La2MgSi2 (space group P4/mbm) was studied in r2SCAN, where its magnetic moment per atom equals 0.00 μB per atom.
Ag2HgSiO4 (space group Fmm2) was studied in r²SCAN+rVV10, where its magnetic moment per atom equals 0.00 μB per atom.
Cu3Ga2Al9O18 (space group P-1) was studied in r2SCAN, where its magnetic moment per atom equals 0.00 μB per atom.
Na2PdPtCuAg (space group P21/m) was studied in r2SCAN, where its magnetic moment per atom equals 0.00 μB per atom.
SrRuSb2 (space group Cmcm) was studied in r2SCAN, where its magnetic moment per atom equals 0.00 μB per atom.
YBiS3 (space group P2_13) was studied in r²SCAN+rVV10, where its magnetic moment per atom equals 0.00 μB per atom.
Within r2SCAN, Mg2BeAsBr3 (space group P-3m1) is found to have a magnetic moment per atom of 0.00 μB per atom.
CuMg6Ni11O18 (space group P1) was studied in r²SCAN+U, where its magnetic moment per atom equals 0.03 μB per atom.
ordered Mg0.75Zn0.25O (space group Pmmm) was studied in r2SCAN, where its magnetic moment per atom equals 0.00 μB per atom.
Pb15TiO17 (space group Pmm2) was studied in r²SCAN+rVV10, where its magnetic moment per atom equals 0.00 μB per atom.
Sr3Hg12TeS14 (space group C2) was studied in r²SCAN+rVV10, where its magnetic moment per atom equals 0.00 μB per atom.
Within r²SCAN+rVV10, SrCaAl4Te8 (space group P422) is found to have a magnetic moment per atom of 0.00 μB per atom.
HfNI (space group Pmmn) was studied in r2SCAN, where its magnetic moment per atom equals 0.00 μB per atom.
Cs2PdAuI5 (space group P4/mmm) was studied in r2SCAN, where its magnetic moment per atom equals 0.00 μB per atom.
Within r2SCAN, Y3Zr2PbSn2 (space group Cmcm) is found to have a magnetic moment per atom of 0.00 μB per atom.
Within r²SCAN+rVV10, ordered SrTe0.5S0.5 (space group R-3m) is found to have a magnetic moment per atom of 0.00 μB per atom.
Within r2SCAN, potassium pentavanadate (space group P31m) is found to have a magnetic moment per atom of 0.00 μB per atom.
CsCuMgTe2 (space group Cmme) was studied in r2SCAN, where its magnetic moment per atom equals 0.00 μB per atom.
Within r2SCAN, Zr2Ti2N3 (space group C2/m) is found to have a magnetic moment per atom of 0.00 μB per atom.
Within r²SCAN+rVV10, Ba9Ga8C48 (space group P-6m2) is found to have a magnetic moment per atom of 0.00 μB per atom.
Within r2SCAN, CsPd2Sn (space group Pmmn) is found to have a magnetic moment per atom of 0.00 μB per atom.
Within r2SCAN, ZrIr2Zn (space group Fm-3m) is found to have a magnetic moment per atom of 0.00 μB per atom.
MgNi4O8 (space group R-3m) was studied in r²SCAN+U+rVV10, where its magnetic moment per atom equals 0.00 μB per atom.
Within r2SCAN, TiW2N4 (space group Pmma) is found to have a magnetic moment per atom of 0.00 μB per atom.